First-principles data

1. Cs2AgPdCl5 (P4/mmm): hybrid DFT (HSE06) theoretical lowest direct bandgap 2.35 eV